Calculated properties

CuAl2 [I4/mcm], Ti-F pair (Ti on Al's site and interstitial F), θ phase structure, 96-site supercell, 1.90 Å apart, sharing no host neighbours, F beside 1 Al
functional: RPBE on rescaled r²SCAN geometries
remark: not checked against measurements; the interaction reaches far, so further shells and periodic images may matter
binding energy (positive for attraction): -0.296 eV

Cu [Fm-3m], Ni-O pair (Ni on Cu's site and interstitial O), 108-site supercell, 1.87 Å apart, sharing 4 host neighbours, O beside 5 Cu
functional: PBEsol on rescaled r²SCAN geometries
remark: not checked against measurements
binding energy (positive for attraction): 0.076 eV

free-standing monolayer h-BN with a four-atom hole (one N and its three neighbours) whose 6 rim atoms are O-substituted, plus one adsorbed Mo atom
functional: rev-vdW-DF2 on r²SCAN+rVV10 geometries
remark: the same calculation in r2SCAN+rVV10 missed its lab check
binding energy at the most stable site, relative to the free atom (positive = bound): 0.35 eV
relative energy of the deepest site (zero: adatom on pristine sheet): -0.10 eV

one platinum atom on an unsupported 1H-phase MoS2 monolayer with one sulfur vacancy on the upper side
functional: r²SCAN+rVV10
remark: this method missed its lab check
binding energy at the most stable site, relative to the free atom (positive = bound): 5.80 eV
ETS (through-sheet penetration, free atom = 0): -0.08 eV
E_f at the lowest-energy site (μ_Pt = bulk Pt): 0.31 eV
transition-state energy for passing through the sheet, relative to bulk Pt: 6.03 eV
relative energy of the deepest site (zero: adatom on pristine sheet): -2.68 eV
energy change from an adatom on the pristine sheet to the transition state for crossing the sheet: 3.04 eV

Al [Fm-3m], Ru-Ru pair (Ru on Al's site), 108-site supercell, 4.83 Å apart, on lattice sites 4.88 Å apart, sharing 2 host neighbours
functional: PBEsol on rescaled r²SCAN geometries
remark: the same calculation in r2SCAN missed its lab check on indium's pairs in Cu and Ag; takes r2SCAN's k-mesh correction, which is too large for this functional; the interaction reaches far, so further shells and periodic images may matter; may not be converged with the k-mesh
binding energy (positive for attraction): 0.192 eV

single Sn atom on freestanding 1H-MoS2 monolayer with an S divacancy formed by removing the top and bottom S atoms of one column
functional: RPBE on r²SCAN+rVV10 geometries
remark: the same calculation in r2SCAN+rVV10 missed its lab check
binding energy at the most stable site, relative to the free atom (positive = bound): 2.20 eV
relative energy of the deepest site (zero: adatom on pristine sheet): -1.57 eV

one Nb atom on a free-standing pristine TiS2 monolayer with the octahedral 1T structure
functional: RPBE on r²SCAN+rVV10 geometries
remark: the same calculation in r2SCAN+rVV10 missed its lab check; a lower state that displaces an atom of the sheet isn't counted
binding energy at the most stable site, relative to the free atom (positive = bound): 5.98 eV

one aluminum atom on a free-standing graphene sheet with a double-vacancy defect
functional: HSE06+rVV10 on r²SCAN+rVV10 geometries
remark: the same calculation in r2SCAN+rVV10 missed its lab check
binding energy at the most stable site, relative to the free atom (positive = bound): 5.74 eV
ETS (through-sheet penetration, free atom = 0): -1.92 eV
relative energy of the deepest site (zero: adatom on pristine sheet): -4.60 eV
energy change from an adatom on the pristine sheet to the transition state for crossing the sheet: -0.79 eV